Simulation summary

HSE06 + spin-orbit coupling run on Ca₃Te₂S (space group P3̄m1) finished: undoped conductivity σ divided by scattering time τ at 900 K = 5.4e-05 ×10¹⁸ per Ω m s
r2SCAN+U+rVV10 and r2SCAN+U run on CoAsO₄ (space group C2/m) finished: frequency of the strongest IR mode = 488 cm^-1, IR intensity of the most intense mode = 1123 km/mol, total intensity of the IR-active modes = 3323 km/mol, maximum polar-mode LO frequency ω_LO = 737 cm^-1